Calculated properties

| Crystal | System | Method | Remark | Result |
|---|---|---|---|---|
| dissociation step *CCHCCHC → *CHCCHC + *C on the (111) facet of Rh | - | r2SCAN+rVV10//rev-vdW-DF2 | not checked against measurements; the slab's lower magnetic state isn't used | energy change of the surface reaction, each species adsorbed on its own -0.20 eV |
| a single Mo adatom on Ta(110) with Au in a quarter of its top layer | - | transition-state theory on PBEsol with r2SCAN+rVV10's prefactor | not checked against measurements; the added element's arrangement is assumed; the prefactor is assumed, and may be tenfold off | Γex per path for adatom exchange with a surface atom at 25 °C 5.8e-06 s⁻¹; Γex per path for adatom exchange with a surface atom at 100 °C 0.024 s⁻¹; Γex per path for adatom exchange with a surface atom at 250 °C 330 s⁻¹; Γex per path for adatom exchange with a surface atom at 400 °C 64000 s⁻¹ |
| gas-phase dissociation GeMe(OH)⁺ → GeMe⁺ + OH | - | ωB97M-V//ωB97X-D3(BJ) | not checked against measurements | ΔE of dissociation at 0 K 2.84 eV |
| a free-standing (101) film of 8 cation layers cut from polar orthorhombic (Pca21) ZrO2 | polar axis c, with 1 × (O replaced by N on the positive face and H⁺ added on the negative face) per 37 Å² cell | r2SCAN+rVV10 | not checked against measurements | ⟨d_bond⟩ in cation layer 1 from the P+ face 2.084 angstrom; ⟨d_bond⟩ in cation layer 2 from the P+ face 2.144 angstrom; ⟨d_bond⟩ in cation layer 3 from the P+ face 2.152 angstrom; ⟨d_bond⟩ in cation layer 4 from the P+ face 2.145 angstrom; ⟨d_bond⟩ in cation layer 5 from the P+ face 2.147 angstrom; ⟨d_bond⟩ in cation layer 6 from the P+ face 2.147 angstrom |
| amorphous In-Zn oxide (In:Zn = 1:1) | O atom (of a hydroxyl; neighbours In at 2.15 Å (which has 6 O), In at 2.24 Å (5 O), In at 2.36 Å (6 O); H at 1.065 Å; 1.06 Å from the defect) at interstitial H (charge +1; as a hydroxyl; nearest metals In at 2.6 Å, In at 2.6 Å, In at 2.7 Å, In at 2.8 Å and In at 2.8 Å), 1 eV broadening, energy scale calibrated to ZnO's measured peak | r2SCAN with half a core hole | such values missed their lab check; a learned potential made the glass; includes a lasting rearrangement of the glass | O K-edge XANES onset energy at σ = 0.25 Mb 532.26 eV; centroid energy of the O K-edge absorption spectrum between 528 and 548 eV 539.77 eV; O K-edge XAS peak position (1st of 3 peaks) 534.0 eV; energy position of oxygen K-edge XANES peak 2 of 3 538.3 eV; energy of the 3rd of 3 peaks in the O K-edge XAS spectrum 541.9 eV |
| amorphous Al₂O₃ (7.2 F nm⁻²) | ligand transfer F* + BCl3 → Cl* + BFCl2, which hands Cl to a top Al atom (originally bonded to 2 O and 2 F), surface area of 1.11 nm² per cell | RPBE//r2SCAN+rVV10 | not checked against measurements; one patch of a glass that a learned potential made; the surface is metastable, as it has a lower form | adsorption energy of the unreacted molecule (negative = exothermic) 0.24 eV; energy of reaction between the separated reactants and the separated products -0.25 eV; energy of reaction from the isolated reactants to the adsorbed products, without desorption -0.21 eV; ΔE_des of the gaseous product -0.04 eV |
| splitting of cyclo[CH(SiCl₂)CHCHCHCH]* into cyclopentadienyl* and SiCl₂* on C54-type TiSi₂(111) with Si termination | - | harmonic transition-state theory on optB88-vdW//rev-vdW-DF2 | the same calculation in rev-vdW-DF2 missed its lab check on barriers | log10 k_fwd (s⁻¹) at 200 °C 8.7; log10 k_fwd (s⁻¹) at 300 °C 9.3; log10 k_fwd (s⁻¹) at 400 °C 9.8 |
| gas-phase oxidative-addition pathway from Ru(CO)₃ + H₂O to RuH(OH)(CO)₃ | - | ωB97X-D3(BJ) | - | Hirshfeld atomic charge q(Ru) in the product 0.29 e |
| In-Ga-Zn oxide (amorphous, 4:2:3 metal atomic ratio) | In atom (neighbours O at 2.05, 2.06, 2.16, 2.25, 2.37 and 2.51 Å; nearest metal Zn at 3.24 Å; 2.63 Å from the defect) at interstitial H (charge +1; as a hydroxyl; nearest metals Ga at 2.5 Å, In at 2.5 Å, In at 2.6 Å, Ga at 2.7 Å and In at 2.8 Å) | r2SCAN | not checked against measurements; a learned potential made the glass; without the cell's charged background, about 0.2 eV higher per unit of positive charge; with the core hole its sign may differ | initial-state ΔBE(In 1s) vs. the In mean in the defect-free film 0.35 eV; ΔEB(In 1s, initial state) with respect to the same site in the defect-free cell 0.27 eV |
| gaseous In(CH2Ph)Cl | name: (benzyl)chloroindium | ωB97M-V//ωB97X-D3(BJ) | not checked against measurements | IP_ad 6.80 eV |
| reaction Ru(cymene)(tmm)* → Ru(CH2C(CH)CH2)(cymene)* + H* on Ru(0001) precovered with 10.1 H per nm² | 1.59 nm² cell, cymene: p-cymene, tmm: trimethylenemethane | r2SCAN+rVV10//rev-vdW-DF2 | the same calculation in rev-vdW-DF2 missed its lab check on clean surfaces' barriers; the search may have missed a lower arrangement of the layer; the clean surface's value is doubtful | transition-state energy relative to that on the clean surface, both referenced to the gas phase 0.26 eV |
| baddeleyite-type HfO₂ | Re_Hf defect, spin-polarized, total moment 1 μB at charge state +2 and 2 μB at charge state +1 | DD-r2SCAN | such values missed their lab check | reorganisation energy λ for q = +2, starting at the q = +1 equilibrium geometry 0.98 eV; Huang-Rhys parameter for charge state +2, from the relaxed geometry of charge state +1 22; effective phonon frequency ħΩ for charge state +2 in the +2/+1 configuration coordinate diagram 38 meV; reorganisation energy λ for q = +1, starting at the q = +2 equilibrium geometry 1.05 eV; Huang-Rhys parameter for charge state +1, from the relaxed geometry of charge state +2 24; effective phonon frequency ħΩ for charge state +1 in the +2/+1 configuration coordinate diagram 37 meV |
| clean Ge(100)-p(2×2) with buckled dimers | etch step (*Ge)2(*GeCl)GeCl → (*Ge)2GeCl2 + *Ge (Cl moving from its neighbour; once the site has reacted with 1 Cl2), surface area of 1.28 nm² per cell | RPBE//r2SCAN+rVV10 | not checked against measurements; other bonds change too; the product isn't quite the equation's | reaction energy 0.27 eV |
| the gas-phase dissociative ionization e⁻ + BF3(SMe2) → BF3⁺ + Me2S + 2 e⁻ | - | ωB97M-V//ωB97X-D3(BJ) | not checked against measurements; unsure, as CCSD(T) disagrees | thermochemical threshold Eth(0 K) 15.63 eV |
| amorphous SiO₂ with 4.1 OH groups/nm² | C atom (in C16H41HfN4; bonded to 2 H, N and C; C-N 1.45 Å, C-C 1.52 Å; one of 5 alike) of reacted Hf(NEt2)4 (turned into C16H41HfN4 (with H from the slab, on O)), surface coverage 0.34 nm⁻² | r2SCAN+rVV10 | one small patch, and a learned potential made the glass; the surface is metastable, as it has a lower form; other products may be lower | minimum C–H bond length 1.10 angstrom; C-H bond length (max) 1.11 angstrom; height h above the top non-H atom of the adsorbate-free slab 3.1 angstrom |
| InGaZnO₄ (amorphous) | O atom (bonded to 2 In, 1 Ga and 1 Zn; 2.94 Å from the defect) at an O vacancy holding one H (charge -1; as H on metal; the missing O was bonded to 2 In, 1 Ga and 1 Zn; nearest metals In at 2.1 Å, Ga at 2.1 Å, Zn at 2.2 Å, In at 2.3 Å and Zn at 3.3 Å) | r2SCAN | such values missed their lab check; a learned potential made the glass; it may ionize in a larger cell; metals trap two of the electrons, and in HSE06 such forms are almost never as stable as charge +1 | ¹⁷O quadrupole coupling constant (C_Q) 2.19 MHz; electric-field-gradient (EFG) asymmetry η 0.20 |